First-principles data

PBEsol predicts that a slab model of the (0001) surface of intermetallic Zr₂CuZn₆ (slab thickness of about 11 Å, indexed in the ordered cell, Zn atoms nearest the surface replaced with Mg) has a vacuum work function of 3.96 eV.
HSE06 gives a slab model of the (110) surface of intermetallic CrIr₄ (film thickness ~8 Å, {210}-oriented with respect to the parent cubic axes, Au in place of the outermost Ir) (remark: doubtful) a vacuum work function of 4.95 eV.
mBEEF gives the (111) surface of cesium bismuth fluoride Cs₂BiF₆ (space group Fm3̄m) (10.7 Å thick film) a vacuum work function of 5.87 eV.
PBEsol gives the (101) surface of intermetallic La₂Cu₂Ga (space group P4/mbm) (5.2 Å thick film) a vacuum work function of 2.60 eV.